Task: estimate the r2SCAN result for NiZnAs [P4/nmm, No. 129].
Answer: V/N 14.3 Å³ per atom

Task: estimate the HSE06 result for Cu2CdGeSSe3 [Cm, No. 8].
Answer: calculated minimum direct band gap 1.072 eV

Q: What does HSE06 give for a Mo-for-In substitution in wurtzite InP [P63mc, No. 186] (1 in every 18 substituted)?
A: The calculated E_LUMO − E_HOMO is 0.000 eV, the cell spin magnetic moment is 1 μB and the maximum site-projected spin moment is 0.735 μB.

Task: estimate the r2SCAN result for neutral interstitial Co in MoCo3Si5 [I-4m2, No. 119] (supercell size: 36 atoms, reference: pure elements).
Answer: ΔE_f -0.21 eV

Q: What does PBEsol give for KLiAgVO4 [I-4, No. 82]?
A: The hole eff. mass (directional harmonic avg.) is 3.806 m_0 and the E_mix (ref. KAg2VO4 and KLi2VO4, both I-42m) is -16.22 meV per atom.

Q: What does optB88-vdW give for a Bi-for-Sn substitution in TaSn2 [P3112, No. 151] (1 in every 18 substituted)?
A: The DOS within ~0.4 eV of E_F is 0.446 states/eV per atom.

Q: What does r2SCAN give for Ti3CoAl8 [P2/m, No. 10]?
A: The DOS within ~0.4 eV of E_F is 0.453 states/eV per atom.

Task: estimate the PBEsol result for the (11-20) surface plane of Ag2Cu7 [R-3, No. 148] (d_slab = 9.1 Å) (remark: doubtful: the k-mesh, or the interpolation on it, may be too coarse).
Answer: work function φ 4.59 eV